Calculated properties

Q: What does DFT-HSE06 give for Al on Hf's site next to S on O's site in monoclinic HfO2 [P21/c] (charge 0, spin 1/2, on the O site with 3 Hf at a mean 2.08 Å, about C1 symmetry, nucleus: S with 1 Al at 2.25 Å, 1 O at 2.28 Å and 3 Hf at 2.56 to 3.02 Å, part of the defect and with the most spin) (remark: this charge is never the stable one; the isotropic part lacks core polarization)?
A: The smallest-magnitude principal value of the ³³S hyperfine tensor is 6.31 MHz, the ³³S HFC tensor principal component (intermediate in magnitude) is 6.51 MHz and the ³³S A-tensor eigenvalue with the largest absolute value is 151 MHz.

Task: estimate the DFT-HSE06 result for the (S_Si–Pt_Si) defect complex in Si (elemental silicon) (charge +1, spin 1/2, about C1 symmetry, nucleus: S with 3 Si at 2.33 Å and 1 Pt at 2.45 Å, part of the defect, 2.45 Å from the atom with the most spin) (remark: rough, as it's sensitive to the k-mesh; the isotropic part lacks core polarization).
Answer: smallest-magnitude principal value of the ³³S hyperfine tensor -3.44 MHz, ³³S HFC tensor principal component (intermediate in magnitude) -4.45 MHz and ³³S A-tensor eigenvalue with the largest absolute value -6.14 MHz